{"formula": "elementary step HI_ad → H_ad + I_ad on the Ru(0001) surface in the presence of 2.9 coadsorbed CH2CHCH2 per nm²", "case": "surface cell area 1.02 nm²", "xc": "optB88-vdW//rev-vdW-DF2", "remark": "the same calculation in rev-vdW-DF2 missed its lab check on clean surfaces' barriers; the clean surface's value is doubtful", "E_TS(covered) − E_TS(clean), both relative to the gas phase [eV]": 0.11}
{"formula": "the reaction H2* → 2 H* on Mo(110) precovered with 1.8 CH2CHCHCH2 per nm²", "case": "1.12 nm² cell", "xc": "RPBE//rev-vdW-DF2", "remark": "the layer has a lower arrangement that the search missed; the clean surface's value is doubtful", "E_TS(covered) − E_TS(clean), both relative to the gas phase [eV]": 0.05}